Compound; Space group; Case; Functional; Remark; Result
zinc-blende GeSi; F-43m; Cd on Si's site, ordered model, charge -2, no free-carrier scattering; r2SCAN + T-matrix and Boltzmann transport; "this method missed its lab check on dopants that give free carriers; the real, disordered material conducts heat much less well"; "defect concentration for a 10% reduction in lattice thermal conductivity at 300 K 8.7e+17 cm^-3; defect concentration for a 50% reduction in lattice thermal conductivity at 300 K 2.7e+19 cm^-3"
GaP; -; Ru_Ga, charge +1, no free-carrier scattering; HSE06 (partly with r2SCAN force constants) + T-matrix and Boltzmann transport; "the same calculation in r2SCAN missed its lab check on dopants that give free carriers; the defect's scattering is probably a little low; from a small supercell, whose images affect the defect strongly"; "defect concentration for a 10% reduction in lattice thermal conductivity at 300 K 2.8e+19 cm^-3; defect concentration for a 50% reduction in lattice thermal conductivity at 300 K 3.9e+20 cm^-3"
zinc-blende InP; F-43m; interstitial As, neutral, 1 unpaired electron; r2SCAN + T-matrix and Boltzmann transport; "this method missed its lab check; leaves out scattering by the defect's spin or reorientation; its structure depends on the supercell's size"; "defect concentration for a 10% reduction in lattice thermal conductivity at 300 K 6.2e+17 cm^-3; defect concentration for a 50% reduction in lattice thermal conductivity at 300 K 1.3e+19 cm^-3"
wurtzite ZnO; P63mc; N on O's site, neutral, 1 unpaired electron, averaged over directions; PBEsol (partly with r2SCAN force constants) + T-matrix and Boltzmann transport; "the same calculation in r2SCAN missed its lab check; leaves out scattering by the defect's spin or reorientation; the change in the bonds probably reaches beyond the atoms calculated; sensitive to a small gap between the defect's levels"; defect concentration for a 10% reduction in lattice thermal conductivity at 300 K 9.4e+19 cm^-3
GaAs; -; Cr_i, charge +1, 5 unpaired electrons, no free-carrier scattering; PBEsol (partly with r2SCAN force constants) + T-matrix and Boltzmann transport; "the same calculation in r2SCAN missed its lab check on dopants that give free carriers; the defect's scattering is probably a little low; leaves out scattering by the defect's spin or reorientation"; "defect concentration for a 10% reduction in lattice thermal conductivity at 300 K 9.7e+18 cm^-3; defect concentration for a 50% reduction in lattice thermal conductivity at 300 K 1.9e+20 cm^-3"
4H-SiC; -; Ti_C, 4H polytype, hexagonal (h) C site, charge +1, 1 unpaired electron, Ti relaxed off the site, like an interstitial beside a vacancy, no free-carrier scattering, averaged over directions; r2SCAN + T-matrix and Boltzmann transport; "this method missed its lab check on dopants that give free carriers; the defect's scattering is probably a little low; leaves out scattering by the defect's spin or reorientation"; "defect concentration for a 10% reduction in lattice thermal conductivity at 300 K 2.5e+18 cm^-3; defect concentration for a 50% reduction in lattice thermal conductivity at 300 K 4.3e+19 cm^-3"
bixbyite In2O3; Ia-3; Fe_In, S6-symmetric In site, charge +1, 4 unpaired electrons, no free-carrier scattering; PBEsol (partly with r2SCAN force constants) + T-matrix and Boltzmann transport; "the same calculation in r2SCAN missed its lab check on dopants that give free carriers; the defect's scattering is probably a little low; leaves out scattering by the defect's spin or reorientation; the change in the bonds probably reaches beyond the atoms calculated"; defect concentration for a 10% reduction in lattice thermal conductivity at 300 K 7e+19 cm^-3
ZnInGaO4; R3m; Br on O's site, ordered model, (1 Ga + 3 Zn)-coordinated O site, charge +1, no free-carrier scattering, averaged over directions; r2SCAN + T-matrix and Boltzmann transport; "this method missed its lab check on dopants that give free carriers; the defect's scattering is probably a little low; the real, disordered material conducts heat much less well"; "defect concentration for a 10% reduction in lattice thermal conductivity at 300 K 2.4e+19 cm^-3; defect concentration for a 50% reduction in lattice thermal conductivity at 300 K 7.9e+20 cm^-3"
ZnTe; F-43m; Ge on Zn's site, neutral; r2SCAN + T-matrix and Boltzmann transport; this method missed its lab check; "defect concentration for a 10% reduction in lattice thermal conductivity at 300 K 1e+18 cm^-3; defect concentration for a 50% reduction in lattice thermal conductivity at 300 K 4.7e+19 cm^-3"